Calculated properties

* Sr2CoIrO6 [I4/m]: r²SCAN ΔH<sub>f</sub> -2.0 eV atom⁻¹
* Ti<sub>4</sub>CrGa<sub>3</sub> [I4/mcm, No. 140]: r²SCAN density 5.94 g/cm³, energy of cohesion 4.28 eV atom⁻¹
* KNaPd<sub>2</sub>S<sub>4</sub> [C2/m, No. 12]: r2SCAN+rVV10 calculated bandgap energy 1.4 eV
* SbPO<sub>2</sub>Cl<sub>6</sub> [C2/m, No. 12]: r2SCAN+D4 magnetic moment 0.0 Bohr magnetons per atom
* GdBi [Fm-3m]: r²SCAN mean atomic volume 32 A^3/atom
* BaTiSeS<sub>2</sub> [C222<sub>1</sub>, No. 20]: HSE06 magnetic moment 0.0 Bohr magnetons per atom
* Ba2PdO2F2 [I4/mmm]: r²SCAN magnetic moment 0.0 Bohr magnetons per atom
* Ba<sub>2</sub>H<sub>3</sub>Cl [P-3m1, No. 164]: r2SCAN+rVV10 calculated bandgap energy 2.5 eV
* KNaMg<sub>2</sub>F<sub>6</sub> [Fm-3m, No. 225]: GGA-PBE ΔH<sub>f</sub> -3.2 eV atom⁻¹
* Mn<sub>3</sub>CrO<sub>8</sub> [P1, No. 1]: r²SCAN (remark: the magnetic order is undecided) magnetic moment 0.0 Bohr magnetons per atom
* KZn(BH4)3 [R3, No. 146]: r²SCAN H Bader charge -0.61 e
* BaMg2Sb2 [P-3m1]: HSE06 calculated E<sub>g</sub> (direct) 2.14 eV